Calculated properties

ordered AgAlSe0.5S1.5 (C2) by LDA => energy of formation -0.77 eV per atom
Sc6Ir3NiPd2 (Cmmm) by LDA (remark: doubtful: it includes the strain energy of another functional's geometry) => energy of formation -0.90 eV per atom
LiGeF3 (R3m) by PET-MAD-S 1.6 (machine-learned potential) => energy of formation -2.61 eV per atom
Zr3NiCu2Al3 (P-62m) by PBEsol => energy of formation -0.55 eV per atom
ordered InP0.25As0.25Sb0.5 (P3m1) by HSE06 => energy of formation -0.23 eV per atom
Sr6As3ICl2 (C2/m) by r2SCAN => energy of formation -1.89 eV per atom
BiInSb2Te6 (Imm2) by HSE06 => energy of formation -0.06 eV per atom
NbVO5 (P21/m) by rVV10 => energy of formation -2.59 eV per atom
Na2CaCl4 (C2/m) by r2SCAN => energy of formation -2.34 eV per atom
In2PbCl6 (R3) by PBEsol => energy of formation -1.09 eV per atom
Cd2Zn5S5Te2 (R3m) by HSE06 => energy of formation -0.76 eV per atom
ScInTe2 (R-3m) by LDA (remark: doubtful: it includes the strain energy of another functional's geometry) => energy of formation -0.82 eV per atom
Ca2MgTeO6 (C2/m) by LDA (remark: doubtful: it includes the strain energy of another functional's geometry) => energy of formation -2.70 eV per atom
TaRhCu2 (I4/mmm) by HSE06 (remark: doubtful: it includes the strain energy of another functional's geometry) => energy of formation -0.20 eV per atom
LuZrGe4 (Pm) by PET-OMAD-S (machine-learned potential) => energy of formation -0.68 eV per atom
ordered Ta0.5Nb0.5Te (P-62m) by r2SCAN => energy of formation -0.01 eV per atom
ordered Cu2FeSi0.5Ge0.5S4 (Pm) by AM05 (remark: doubtful: it includes the strain energy of another functional's geometry) => energy of formation -0.29 eV per atom
ScPO4 (Cmmm) by r2SCAN => energy of formation -2.63 eV per atom
Ag4CaSb2 (R-3m) by r2SCAN+D3(BJ) => energy of formation -0.33 eV per atom
Ag2ZnSiS2TeSe (P1) by LDA (remark: doubtful: it includes the strain energy of another functional's geometry) => energy of formation -0.33 eV per atom
LaAgMgCd4 (P4/mmm) by LDA => energy of formation -0.14 eV per atom
LiY2Ag (P4/mmm) by PET-MAD-S 1.6 (machine-learned potential) => energy of formation -0.13 eV per atom
LaIn2Al2 (I4/mmm) by SCAN (remark: doubtful: it includes the strain energy of another functional's geometry) => energy of formation -0.41 eV per atom
HfZr4WN6 (P3m1) by r2SCAN+SOC => energy of formation -1.54 eV per atom
TaNb5Cd3Ag (Amm2) by PET-MAD-S 1.6 (machine-learned potential) => energy of formation 0.10 eV per atom
LiAgTe (Cmme) by MACE-MPA-0 (machine-learned potential) => energy of formation -0.51 eV per atom
Zr3PdAu5Al3 (Imm2) by N12 => energy of formation -0.56 eV per atom
SnHfO3 (R3m) by revTPSS (remark: doubtful: it includes the strain energy of another functional's geometry) => energy of formation -2.57 eV per atom
TiAgAl2 (P4mm) by AM05 => energy of formation -0.14 eV per atom
ordered Cs1.5Rb1.5Au2I (C2/m) by MACE-MPA-0 (machine-learned potential) => energy of formation -0.75 eV per atom
YNbO4 (yttrium niobate) (I41/amd) by optPBE-vdW => energy of formation -3.36 eV per atom
TaTi2Ru (P4/mmm) by r2SCAN => energy of formation -0.40 eV per atom